Formula, Symmetry, System, Functional, Remark, Result
rutile (titania), -, "Ti-site Ru (RuTi), charge +2, spin 1, about C2 symmetry, nucleus: Ru with 6 O at 1.80 to 2.07 Å, part of the defect and with the most spin", PBEsol on HSE06 geometries, -, Voronoi atomic spin population ρ 1.162 electrons
α-aluminium oxide, #167, "Zr–Zr defect pair (ZrAl–ZrAl), charge +1, spin 1/2, about D3 symmetry, nucleus: O with 4 Al at 1.81 to 1.98 Å, 4.49 Å from the atom with the most spin, mean of 6 alike", r2SCAN on HSE06 geometries, -, nuclear quadrupole coupling constant of ¹⁷O 2.45 MHz; Voronoi atomic spin population ρ 0.001 electrons
"O2 adsorbed on 4H-SiC(000-1), with one H on each top C atom", -, "coverage 1.02 per nm², reacted: O2H (with H from the surface, on C)", HSE06-D3//r2SCAN+rVV10, not checked against measurements; other products may be lower, "adsorption energy with surface reaction, referenced to the gas-phase molecule (exothermic negative) -0.20 eV"
"Ge(100)-(2×1), with one SH and one H on each dimer, and every SH on the same side of the row", -, "band of the Ge-S stretch of SH bonded to Ge (mixed with the Ge-S stretch of S bonded to Ge and Si; 2 modes per cell) at the reacting site after the step S-H* + SiMe3(NMe2) → S-SiMe3* + HNMe2, 1.3 nm² cell", r2SCAN+rVV10, the product may have lower forms, average bond length for the stretching mode 2.247 Å; longitudinal Cartesian force constant between the bonded atoms 10.1 eV/Å²; contrib. of named motion to band 47 %
HfZrO4 (HZO), #4, "Li interstitial (Li_i), chemically ordered alloy", HSE06, the carriers may be the host's own; a lower state may be missing; this method missed its lab check on levels, luminescence band width at room temperature for capture of a hole by the defect with charge 0 0.66 eV
clean Ta(110) surface, -, "C atom (in C5H5Ru; bonded to H, 2 C and Ru; one of 5 alike) of the adsorbed product of the step RuCp2 → Ru(C5H5)* + C5H5*, at a coverage of 0.81/nm²", PBEsol ΔSCF on r2SCAN+rVV10 geometries, not checked against measurements; the product may have lower forms, "C 1s core-level shift relative to C bonded to H, 2 C and Ru in gas-phase RuCp2 (adsorbate-free surface's work function added) -0.99 eV"
α-cristobalite SiO2(101) with 4.9 single silanols per nm², -, "band of the torsion of OH bonded to Si (one mode per cell) at the reacting site after the step Hf-O-H* + ZnEt2 → Hf-O-ZnEt* + C2H6 (earlier: HfCl4 binds at O-H and loses Cl as HCl, then H2O replaces the grafted group's Cl with OH, releasing HCl (three times)), 1.6 nm² cell", PBEsol, not checked against measurements; another conformer than in r2SCAN+rVV10; the product may have lower forms, per-cell infrared absorption intensity for light polarized normal to the surface 0.0 km/mol
Al_Si near the SiO2/Al0.25Ga0.75N polar-face interfaces, -, "Al0.25Ga0.75N(0001) metal face/a-SiO2 interface 1, 2.4 Å into the SiO2, at a site bonded to 4 O", TASK, one site in one model; shallow levels aren't counted, charge state with the lowest formation energy at every Fermi level in the Al0.25Ga0.75N gap -1 e
an extra Ge atom in porous organosilicate glass (SiCOH) with two methyl groups to three Si, -, "charge +2, Fermi level at mid-gap, mean over cells' lowest sites", r2SCAN+rVV10 on r2SCAN geometries, not checked against measurements; the glass is a bond-switching model, incorporation energy with respect to bulk Ge 4.72 eV; E_sol (ref. free Ge atom) 0.66 eV
monoclinic hafnium dioxide, -, "N–N defect pair (NO–NO), 3-fold Hf-coordinated O site (mean distance 2.08 Å) and 3-fold Hf-coordinated O site (mean distance 2.08 Å), total magnetic moment 1 μB for q = +1 and 0 μB for q = 0", r²SCAN, it has rearranged away from the named sites; one charge is never the lowest (negative U); the host also self-traps holes; such energies were too low in their lab check, "vertical transition energy for radiative hole capture, initial charge state 0 0.73 eV; vertical photoionization energy for hole emission from charge state +1 3.31 eV"
C (carbon), #227, "substitutional Be impurity (BeC), defect charge +1, spin magnetic moment 3 μB", r²SCAN, -, Be-C bond length (3 nearest C atoms) 1.68 Å; Be–C stretching force constant for the 3 nearest C neighbors 8.9 eV/Å²; Be–C distance (4th nearest C atom) 1.72 Å; spring constant along the line from beryllium to the 4th closest carbon atom 9.0 eV/Å²
wurtzite GaN, P63mc, "B on Ga's site next to a vacancy of Ga, charge 0, C1 symmetry, atom: the defect's B, with 4 N as neighbours", r²SCAN, the ground state's spin is unsure, "maximum eigenvalue of the atom's 3×3 on-site Hessian block (all other atoms frozen) 18.9 eV/Å²; middle eigenvalue of the on-site force-constant matrix with all other atoms held fixed 15.8 eV/Å²; on-site IFC (softest axis, other atoms fixed) 14.3 eV/Å²"
near-interface oxygen vacancy in a-ZrO2/a-Al2O3, -, "0.6 Å into the amorphous ZrO2 from interface 1, total charge 0, reaction: the O vacancy + H2 → 2 H on its cations", RPBE, one path at one site in one model; the H2 is bound to the site; an end point may not be fully relaxed; the start is hardly a minimum; not checked against measurements, reaction energy -0.96 eV
H in-diffusion at Si/Ti-terminated TiSi(210), -, "axes b < c < a, 1.0 H atoms/nm², from its most stable site on the surface to that up to 2.15 Å deep, no tunneling", RPBE + harmonic transition-state theory on rescaled rev-vdW-DF2 geometries and vibrations, not checked against measurements, common logarithm of the first-order rate constant (s⁻¹) at 200 °C 7.4; common logarithm of the first-order rate constant (s⁻¹) at 300 °C 8.4; common logarithm of the first-order rate constant (s⁻¹) at 400 °C 9.1
silicon-I, -, "S–Te defect pair (SSi–TeSi), charge +1, spin 1/2, about Cs symmetry, nucleus: Te with 3 Si at 2.56 to 2.57 Å, part of the defect, 4.04 Å from the atom with the most spin", PBEsol on HSE06 geometries, probably depends on the cell's size; sensitive to the k-mesh; the isotropic part lacks core polarization; in a test radical the isotropic part was over 25% off the all-electron value, Fermi contact hyperfine coupling of ¹²⁵Te -653 MHz; anisotropic ¹²⁵Te hyperfine constant b (A∥ = a + 2b) -3.63 MHz
beta-Ga2O3, C2/m, "Fe on Ga's site next to Zr on Ga's site, charge +1, spin 5/2, on the Ga site with 6 O at a mean 2.00 Å and the Ga site with 6 O at a mean 2.00 Å, about C1 symmetry", r2SCAN on HSE06 geometries, -, total net spin on iron atoms 4.19 electrons; total net spin on gallium atoms 0.04 electrons; total net spin on oxygen atoms 0.76 electrons; total net spin on zirconium atoms 0.00 electrons
unsupported (111) nanosheet of 5 cation layers taken from the cubic P-43m polymorph of ZrO2, -, "at a biaxial strain of -4.5%, bare, with symmetry imposed", one-shot HSE06 on r2SCAN+rVV10 orbitals and geometries, not checked against measurements; keeps its phase only while its symmetry is held, "surface energy γ (mean of both faces, relative to the equally strained crystal) 0.69 J/m^2; relative energy (unstrained monoclinic P21/c bulk taken as zero) 400.4 meV per cation"
antiparallel bilayer of MoS2 sliding from AbA BaB to AbA CbC stacking, -, "sites labeled bottom to top, uppercase for anions and lowercase for cations", optB86b-vdW, not checked against measurements; this method probably binds layers somewhat too strongly, AbA BaB interlayer binding energy 25.15 meV/Å^2; E_barrier for sliding from AbA BaB 21.46 meV per unit cell; sliding energy barrier per unit area from AbA BaB stacking 2.480 meV/Å^2; energy barrier to leaving the AbA CbC stacking order by sliding 5.89 meV per unit cell
a shorted capacitor of polar (Pca21) HfO2 (111) between Ru(0001) electrodes, -, "6 cation planes thick, hcp Ru strained to fit the film, abrupt single-domain model, polarization counted from cubic fluorite, with 1/2 O removed for each outermost cation at its top interface, polarized away from the top interface", PBEsol on r2SCAN+rVV10 geometries, the same calculation in HSE06 missed its lab check, electron injection barrier at the electrode from which the polarization points away 1.66 eV; Schottky barrier for electrons ΦBn (P toward the contact) 2.01 eV; p-type Schottky barrier with polarisation pointing away from the interface 2.71 eV; Schottky barrier for holes ΦBp (P toward the contact) 2.35 eV
bond scission CH3OH(a) → CH2OH(a) + H(a) on Mo(321) with an ethylbenzene adlayer of 1.2 molecules/nm², -, "1.67 nm² cell, PhEt: ethylbenzene", optB88-vdW//rev-vdW-DF2, the same calculation in rev-vdW-DF2 missed its lab check on clean surfaces' barriers; the clean surface's cell may differ in width, "transition-state energy relative to that on the clean surface, both referenced to the gas phase 0.06 eV"
a-In-Zn-O (cation ratio In:Zn = 5:1), -, "O atom (bonded to 3 In; 3.48 Å from the defect) at interstitial H (charge +1; as a hydroxyl; nearest metals In at 2.5 Å, In at 2.6 Å, In at 2.7 Å, In at 2.8 Å and Zn at 2.9 Å)", HSE06 on r2SCAN geometries, such values missed their lab check; a learned potential made the glass, ¹⁷O quadrupole coupling C_Q (eQV_zz/h) 5.61 MHz
"In-Ga-Zn oxide (amorphous, 1:2:1 metal atomic ratio)", -, "O atom (of a hydroxyl; neighbours Zn at 1.98 Å (which has 4 O), Zn at 2.07 Å (4 O); H at 0.974 Å; 0.97 Å from the defect) at interstitial H (charge -1; as a hydroxyl; nearest metals Zn at 2.5 Å, Zn at 2.5 Å, Ga at 2.6 Å, Ga at 2.6 Å and Ga at 2.9 Å)", HSE06 ΔSCF on r2SCAN geometries, "a learned potential made the glass; metals trap two of the electrons, and in HSE06 such forms are almost never as stable as charge +1; includes a lasting rearrangement of the glass; without the cell's charged background, about 0.2 eV higher per unit of positive charge", O 1s BE shift vs. mean O BE of the defect-free film 0.40 eV
carbon-depositing step CCC* → C2* + C* on mixed cobalt/silicon-terminated CoSi2(110), -, -, harmonic transition-state theory on optB88-vdW//rev-vdW-DF2, the same calculation in rev-vdW-DF2 missed its lab check on barriers, "log10 of the forward rate coefficient in s⁻¹ at 200 °C -5.8; log10 of the forward rate coefficient in s⁻¹ at 300 °C -2.5; log10 of the forward rate coefficient in s⁻¹ at 400 °C -0.2; log10 of the reverse rate constant in s⁻¹ at 300 °C, per site at unit coverages 1.9"
B-tantalum(V) oxide, -, Ta-site Pd (PdTa), HSE06, less sure for a partly filled d or f shell; an unsure finite-size correction; a charge may not be stable; the host's gap is unsure, (-4/-5) charge transition level above the VBM 4.41 eV; (-4/-5) charge transition level below the CBM 0.34 eV
diffusion of the Ti vacancy along the Σ5 (001) twist grain boundary in rock-salt TiN, -, -, r²SCAN, not checked against measurements, "migration energy along [310] 1.94 eV; migration energy along [-130] 1.94 eV; lowest-direction migration energy relative to bulk -1.93 eV; migration barrier in the easiest direction minus the bulk's, plus the segregation energy -2.85 eV"
HfO2/SiO2 dielectric stack on the (001) surface of Si0.5Ge0.5 constrained in plane to the Si lattice constant, -, O atom (bonded to 2 Si at 1.64 Å with an angle of 163°; 2.4 Å into the amorphous SiO2 from the Si0.5Ge0.5/SiO2 interface at the channel's upper face) in a stack, HSE06, one small model of the interface; the alloy is an ordered stand-in, q_IAO(O) in the ground state -0.91 e
gas-phase dissociative electron attachment e⁻ + In(NH2)(NHtBu)2 → In(NHtBu)2⁻ + NH2, -, -, PBE0-D3(BJ)//ωB97X-D3(BJ), not checked against measurements, thermodynamic threshold energy at 0 K 1.04 eV
clean Ru(0001) surface, -, "band of the bend of CH bonded to two C and Ru (mixed with the C-C stretch of CH bonded to two C and Ru; the highest in wavenumber of 6 such; 2 modes per cell) at the reacting site before the step C5H5* + H* → CpH (earlier: CpH dissociates at a bond to H), supercell cross-section 1.0 nm²", rev-vdW-DF2, not checked against measurements, per-cell infrared absorption intensity for light polarized normal to the surface 0.1 km/mol
Pt (platinum), #225, "P_i migration, p(PH3) = p(H2) = 1 bar, assuming a dilute solution and no compound formation", r2SCAN+rVV10 + harmonic transition-state theory on rescaled r2SCAN geometries and vibrations, "not checked against measurements; run without spin, though r2SCAN would give the crystal moments; the small cell strains the saddle, raising its energy; beyond the dilute limit, so only a formal value", log₁₀[Φ/(atoms m⁻¹ s⁻¹)] at 800 °C 15.9
amorphous In-Zn oxide (In:Zn = 1:2), -, "O atom (bonded to 1 In and 3 Zn at 1.98 to 2.08 Å), defect-free, quenched sample 6", LAK on r2SCAN geometries, such values missed their lab check; a learned potential made the glass, ¹⁷O quadrupole coupling C_Q (eQV_zz/h) -3.04 MHz
CuCl(110), -, "reaction Cu* + Cl* → Cu vacancy + CuCl(g) at a top Cu atom (originally bonded to 3 Cl), 1.60 nm^2 surface supercell", r2SCAN+rVV10, "not checked against measurements; the whole slab distorted, so it may not be the real surface", E_des(etch product) 3.05 eV
added chlorine atom in amorphous Ta75Si25, -, "in one cell, at the highest saddle of the easiest endless path, with nearby atoms Ta 2.33, Ta 2.34, Ta 2.40, Ta 2.41, Ta 2.95 Å away, without zero-point energy", RPBE on rescaled r2SCAN geometries, "not checked against measurements; a most stable site has a host atom moved to another place, and a lower one may have been missed; for H in metallic glasses such barriers are mostly above the measured ones; a learned potential made the glass", "Ea,diff 2.07 eV"